Mg2Au (space group P-62m) | r2SCAN meta-GGA | Bader partial charge averaged over Mg sites 1.52 e | Bader partial charge averaged over Au sites -3.04 e
In<sub>5</sub>Sc<sub>2</sub>La<sub>2</sub>Ca (space group P4/mbm) | r2SCAN meta-GGA | Bader partial charge averaged over Ca sites 1.33 e | Bader partial charge averaged over La sites 1.01 e | Bader partial charge averaged over Sc sites 1.15 e | Bader partial charge averaged over In sites -1.13 e
δ-lithium aluminate | r2SCAN meta-GGA | Bader partial charge averaged over Li sites 0.89 e | Bader partial charge averaged over Al sites 2.59 e | Bader partial charge averaged over O sites -1.74 e
ZnNa<sub>4</sub>Br<sub>6</sub> (space group Cc) | r²SCAN+rVV10 | Bader partial charge averaged over Na sites 0.88 e | Bader partial charge averaged over Zn sites 1.00 e | Bader partial charge averaged over Br sites -0.75 e
Ni<sub>10</sub>Zr<sub>7</sub> (space group Cmce) | r2SCAN meta-GGA | Bader partial charge averaged over Zr sites 1.48 e | Bader partial charge averaged over Ni sites -1.04 e
Zn<sub>2</sub>IrMgBa (space group P4/mmm) | r2SCAN meta-GGA | Bader partial charge averaged over Ba sites 1.23 e | Bader partial charge averaged over Mg sites 1.30 e | Bader partial charge averaged over Ir sites -2.42 e | Bader partial charge averaged over Zn sites -0.05 e
CuNiHf (space group Cmcm) | r2SCAN meta-GGA | Bader partial charge averaged over Hf sites 1.58 e | Bader partial charge averaged over Ni sites -1.15 e | Bader partial charge averaged over Cu sites -0.43 e
VNaCl<sub>2</sub>F<sub>4</sub> (space group C2/m) | r2SCAN meta-GGA | Bader partial charge averaged over Na sites 0.92 e | Bader partial charge averaged over V sites 2.44 e | Bader partial charge averaged over Cl sites -0.45 e | Bader partial charge averaged over F sites -0.62 e